r2SCAN gives L12 NbCo3 [Pm-3m, No. 221] a phonon-limited resistivity at 300 K of 9.8 μΩ cm.
LC-ωPBE gives Fr2Tl2I3Br [Pm, No. 6] (+2% uniaxial deformation along [001]) a calculated smallest direct gap of 8.444 eV.
r2SCAN predicts that 4H-ZnS [P63mc] has a calculated band gap of 2.76 eV. Experimentally, it has a band gap of 3.85 eV (4H).
r2SCAN gives Mg2HfTiN4 [P2/m, No. 10] a hole mass (harmonic mean over directions) of 0.446 m_e.
PBEsol predicts that CaRhO6Cl [P312, No. 149] has a bulk modulus of 107 GPa.
PBEsol predicts that Y5SbP4 [Immm, No. 71] has a density of states within about 0.2 eV of the Fermi level of 0.142 states/eV per atom, a shear modulus (Hill average) of 54.06 GPa, a Young's modulus (Hill average) of 133.7 GPa, a Poisson's ratio (Hill average) of 0.237, a longitudinal speed of sound in a polycrystal of 5.642 km/s and a transverse speed of sound in a polycrystal of 3.313 km/s.
PBEsol gives HfZr3Cu2 [P4mm, No. 99] a lowest optical phonon at the zone centre (negative if imaginary) of 72.12 cm⁻¹.
SCAN predicts that Rb2InGaS4 [P2/m, No. 10] has a mean electron mass of 0.29 m_e.